DFT results

Calculations on Co₃Ir₂Si₅ in C2/m with optB88-vdW yield an electronic density of states near the Fermi level (within about 0.2 eV) of 0.503 states/eV per atom. Calculations on Mg₂AgAlTe₄ in I4̄2m with PET-OMAD-S (machine-learned potential) yield a C44 of 18.75 GPa, a Poisson's ratio (Hill) of 0.338, a vL (polycrystal) of 3.605 km s⁻¹, a shear sound speed (polycrystalline) of 1.784 km s⁻¹ and a Debye temperature ΘD from the average sound velocity of 188.5 K.